Calculated properties

Calculations on AlNaO8Se2 [C2/m, no. 12] with r2SCAN yield a distance between the nearest selenium and oxygen atoms of 1.60 Å, a distance between the nearest aluminum and oxygen atoms of 1.85 Å and a distance between the nearest sodium and oxygen atoms of 2.43 Å.

Calculations on ZrZnIn [Cmmm] with r2SCAN yield a formation energy of -0.4 eV/atom.

With r2SCAN, we obtain for O12S3Sn2 [R-3, no. 148] a distance between the nearest sulfur and oxygen atoms of 1.44 Å and a distance between the nearest tin and oxygen atoms of 2.04 Å.

Calculations on Al4Co [Cmmm, no. 65] with r2SCAN yield an imaginary part of the dielectric constant due to interband transitions at 0.5 eV of 16, an imaginary part of the dielectric constant due to interband transitions at 0.75 eV of 33, an imaginary part of the dielectric constant due to interband transitions at 1 eV of 33, an imaginary part of the dielectric constant due to interband transitions at 1.25 eV of 23, an imaginary part of the dielectric constant due to interband transitions at 1.5 eV of 31 and an imaginary part of the dielectric constant due to interband transitions at 2 eV of 32.